Computed values

Compound	Space group	System	Functional	Remark	ΔE_sub [eV]
F6 In1 Rh1	R-3, rhombohedral	rhodium-site ruthenium, substitution level 1/4	r2SCAN meta-GGA	-	-0.11
Na1 Rb1 S1	P4/nmm, tetragonal	sodium-site lead, substitution level 1/8	WC	doubtful: it includes the strain energy of another functional's geometry	2.86
Ba1 Ga2 La1 Pd2	P-3m1, trigonal	palladium-site cobalt, substitution level 1/8	MS0	doubtful: it includes the strain energy of another functional's geometry	1.72
Mg2CdZnSe4	I-42m	I substituting for Se, 1 in 16	DFT (PBEsol)	-	1.40